DFT results

| compound | symmetry | system | functional | remark | result |
|---|---|---|---|---|---|
| La3ONSe2 | C2/m | (010) surface, ending in La3ONSe2 over La3ONSe2, from the bulk band edges | HSE06 | - | E$_{vac}$ − E$_{VBM}$ 4.67 eV |
| Ba2YTaO6 | Fm-3m | O vacancy | r2SCAN with HSE06 band edges | further charges may be stable; The perfect crystal gains by a distortion that a defect or a carrier set off in another calculation, so it is probably unstable at 0 K, and these numbers are for the undistorted form | (1+/2+) thermodynamic transition level above the valence band edge 3.34 eV; (1+/2+) thermodynamic transition level below the conduction band edge 1.63 eV; (0/1+) thermodynamic transition level above the valence band edge 4.19 eV; (0/1+) thermodynamic transition level below the conduction band edge 0.77 eV |
| Ba3ScBi3 | P21/c | (010) surface, ending in Bi over Ba, half a plane of Ba, half a plane of Ba and ScBi2 | r2SCAN+rVV10 | - | computed surface gap 1.20 eV |
| β-gallium oxide | - | complex of Be replacing Ga and a Ga vacancy (Be$_{Ga}$–V$_{Ga}$) | PBE0 | Be_Ga–v_Ga(0) can rearrange into a lower defect; Be_Ga–v_Ga can rearrange into a lower defect; v_Ga(+1) can rearrange into a lower defect; the host may rearrange around v_Ga(+1); v_Ga can rearrange into a lower defect | binding energy of the complex (positive = bound) for Be$_{Ga}^{1-}$ + V$_{Ga}^{1+}$ -> (Be$_{Ga}$–V$_{Ga}$)$^{0}$ 0.23 eV |